Within rev-vdW-DF2, Ge₂SSe₂Te (space group P2₁, No. 4) is found to have a ρ_calc of 4.553 g/cm³, an average nearest-neighbour interatomic distance of 2.371 Å, a lattice parameter a of 6.609 Å, a unit cell dimension b of 7.929 Å, a cell length c of 6.777 Å and a lattice angle β of the conventional cell of 108.1 degrees.

Within r2SCAN meta-GGA, Nb4Cr3 (space group P6/mmm) is found to have a ρ_calc of 8.119 g/cm³, an average nearest-neighbour interatomic distance of 2.589 Å, a lattice parameter a of 4.890 Å, a cell length c of 5.211 Å and a mean nearest-neighbour (NN) distance of niobium for a coordination number of 14 of 2.938 Å.

Within r2SCAN meta-GGA, Ge₂HgNi₈Zn₅ (space group Cmmm, No. 65) is found to have a ρ_calc of 9.671 g/cm³, an average nearest-neighbour interatomic distance of 2.478 Å, a lattice parameter a of 6.447 Å, a unit cell dimension b of 10.89 Å, a cell length c of 5.588 Å and a mean nearest-neighbour (NN) distance of zinc for a coordination number of 12 of 2.597 Å.

Mg₃Se₄Zn (space group I4̄2m, No. 121) was studied in DFT (PBEsol), where its ρ_calc equals 3.745 g/cm³, its average nearest-neighbour interatomic distance equals 2.496 Å, its lattice parameter a equals 5.866 Å, its cell length c equals 11.71 Å and its mean nearest-neighbour (NN) distance of magnesium for a coordination number of 4 equals 2.567 Å.

Within r2SCAN meta-GGA, YRu4As10P2 (space group P1) is found to have a ρ_calc of 7.175 g/cm³, an average nearest-neighbour interatomic distance of 2.446 Å, a lattice parameter a of 7.300 Å, a unit cell dimension b of 7.315 Å, a cell length c of 7.316 Å and a mean nearest-neighbour (NN) distance of phosphorus for a coordination number of 4 of 2.421 Å.

Nb4CoPt3Ge4 (space group Pm) was studied in r2SCAN meta-GGA, where its ρ_calc equals 11.68 g/cm³, its average nearest-neighbour interatomic distance equals 2.504 Å, its lattice parameter a equals 6.484 Å, its unit cell dimension b equals 3.849 Å, its cell length c equals 7.443 Å and its lattice angle β of the conventional cell equals 90.37 degrees.

Cu₂HgMg₁₅Rh₃ (space group C2/m, No. 12) was studied in DFT (PBEsol), where its ρ_calc equals 4.138 g/cm³, its average nearest-neighbour interatomic distance equals 2.736 Å, its lattice parameter a equals 14.45 Å, its unit cell dimension b equals 6.421 Å, its cell length c equals 9.140 Å and its lattice angle β of the conventional cell equals 108.7 degrees.

GaIn₃S₆ (space group P1, No. 1) was studied in r2SCAN meta-GGA, where its ρ_calc equals 3.918 g/cm³, its average nearest-neighbour interatomic distance equals 2.346 Å, its lattice parameter a equals 6.800 Å, its unit cell dimension b equals 6.858 Å, its cell length c equals 7.423 Å and its mean nearest-neighbour (NN) distance of gallium for a coordination number of 4 equals 2.298 Å.

Within r2SCAN meta-GGA, As₂GaIn₃PSb (space group C2, No. 5) is found to have a ρ_calc of 5.357 g/cm³, an average nearest-neighbour interatomic distance of 2.569 Å, a lattice parameter a of 8.562 Å, a unit cell dimension b of 24.25 Å, a cell length c of 6.052 Å and a lattice angle β of the conventional cell of 135.0 degrees.

AsFe₂Pt₂Sb₃Zr₄ (space group C2, No. 5) was studied in HSE06 hybrid DFT, where its ρ_calc equals 9.364 g/cm³, its average nearest-neighbour interatomic distance equals 2.594 Å, its lattice parameter a equals 13.60 Å, its unit cell dimension b equals 6.176 Å, its cell length c equals 6.161 Å and its lattice angle β of the conventional cell equals 116.4 degrees.

Within r2SCAN+D3(BJ), Ge₃S₈Si (space group I4̄2m, No. 121) is found to have a ρ_calc of 3.196 g/cm³, an average nearest-neighbour interatomic distance of 2.194 Å, a lattice parameter a of 4.867 Å, a cell length c of 22.04 Å, a mean nearest-neighbour (NN) distance of germanium for a coordination number of 4 of 2.233 Å and a mean nearest-neighbour (NN) distance of silicon for a coordination number of 4 of 2.145 Å.

Within r2SCAN meta-GGA, Co₃RuSn₆Zr₆ (space group P6̄, No. 174) is found to have a ρ_calc of 8.273 g/cm³, an average nearest-neighbour interatomic distance of 2.758 Å, a lattice parameter a of 7.294 Å, a cell length c of 6.697 Å, a mean nearest-neighbour (NN) distance of cobalt for a coordination number of 9 of 2.768 Å and a mean nearest-neighbour (NN) distance of ruthenium for a coordination number of 9 of 2.800 Å.

AgCu₂S₈Ti₃ (space group R3̄m, No. 166) was studied in DFT (PBEsol), where its ρ_calc equals 4.269 g/cm³, its average nearest-neighbour interatomic distance equals 2.289 Å, its lattice parameter a equals 6.950 Å, its cell length c equals 17.71 Å, its mean nearest-neighbour (NN) distance of copper for a coordination number of 4 equals 2.231 Å and its mean nearest-neighbour (NN) distance of silver for a coordination number of 4 equals 2.544 Å.

AsB₃Ga₂InSb₅ (space group Pmm2, No. 25) was studied in r2SCAN meta-GGA, where its ρ_calc equals 5.786 g/cm³, its average nearest-neighbour interatomic distance equals 2.388 Å, its lattice parameter a equals 3.972 Å, its unit cell dimension b equals 12.00 Å, its cell length c equals 5.842 Å and its mean nearest-neighbour (NN) distance of boron for a coordination number of 4 equals 2.347 Å.

Ba₂Cu₂Sc₂Se₅Te (space group Amm2, No. 38) was studied in r2SCAN meta-GGA, where its ρ_calc equals 5.534 g/cm³, its average nearest-neighbour interatomic distance equals 2.636 Å, its lattice parameter a equals 10.50 Å, its unit cell dimension b equals 4.106 Å, its cell length c equals 14.12 Å and its average nearest-neighbor distance for tellurium atoms equals 2.568 Å.

Within r2SCAN meta-GGA, C₂GePb₃Si₁₄ (space group Pm, No. 6) is found to have a ρ_calc of 4.454 g/cm³, an average nearest-neighbour interatomic distance of 2.262 Å, a lattice parameter a of 6.720 Å, a unit cell dimension b of 3.860 Å, a cell length c of 16.13 Å and a lattice angle β of the conventional cell of 98.04 degrees.

Within DFT (PBEsol), Li₂MgS₄Zr (space group P2/m, No. 10) is found to have a ρ_calc of 3.083 g/cm³, an average nearest-neighbour interatomic distance of 2.560 Å, a lattice parameter a of 6.313 Å, a unit cell dimension b of 3.664 Å, a cell length c of 6.350 Å and a lattice angle β of the conventional cell of 109.1 degrees.

InRbSe₂ (space group C2/m, No. 12) was studied in HSE06 hybrid DFT, where its ρ_calc equals 5.152 g/cm³, its average nearest-neighbour interatomic distance equals 2.952 Å and its mean nearest-neighbour (NN) distance of selenium for a coordination number of 3 equals 2.795 Å.

Within DFT (PBEsol), Hf₃Mn₄Ru₄Ti₄Zr (space group P4̄3m, No. 215) is found to have a ρ_calc of 10.19 g/cm³, an average nearest-neighbour interatomic distance of 2.669 Å, a lattice parameter a of 6.171 Å, a mean nearest-neighbour (NN) distance of zirconium for a coordination number of 8 of 2.676 Å and a mean nearest-neighbour (NN) distance of hafnium for a coordination number of 8 of 2.671 Å.

Within r2SCAN meta-GGA, GeIr₄Si₃Zr₄ (space group Pm, No. 6) is found to have a ρ_calc of 11.01 g/cm³, an average nearest-neighbour interatomic distance of 2.570 Å, a lattice parameter a of 6.580 Å, a unit cell dimension b of 3.980 Å, a cell length c of 7.437 Å and a lattice angle β of the conventional cell of 90.19 degrees.

Cl₄OS₃U₂ (space group R3m, No. 160) was studied in r2SCAN+D3(BJ), where its ρ_calc equals 4.687 g/cm³, its average nearest-neighbour interatomic distance equals 2.414 Å, its lattice parameter a equals 4.973 Å, its cell length c equals 36.23 Å, its average nearest-neighbor distance for oxygen atoms equals 1.750 Å and its average nearest-neighbor distance for sulfur atoms equals 2.269 Å.

Within DFT (PBEsol), CaO₅Pb₂ (space group P1̄, No. 2) is found to have a ρ_calc of 7.560 g/cm³, an average nearest-neighbour interatomic distance of 2.152 Å, a lattice parameter a of 5.693 Å, a unit cell dimension b of 6.348 Å, a cell length c of 7.746 Å and a mean nearest-neighbour (NN) distance of lead for a coordination number of 4 of 2.150 Å.

Al₂GaInN₃P (space group Cm, No. 8) was studied in r2SCAN meta-GGA, where its ρ_calc equals 4.637 g/cm³, its average nearest-neighbour interatomic distance equals 2.012 Å, its mean nearest-neighbour (NN) distance of gallium for a coordination number of 4 equals 2.092 Å and its mean nearest-neighbour (NN) distance of indium for a coordination number of 4 equals 2.236 Å.

Within HSE06 hybrid DFT, Na4LiSbO5 (space group Cm) is found to have a ρ_calc of 3.559 g/cm³, an average nearest-neighbour interatomic distance of 2.063 Å, a lattice parameter a of 10.69 Å, a unit cell dimension b of 4.266 Å, a cell length c of 6.427 Å and a lattice angle β of the conventional cell of 106.9 degrees.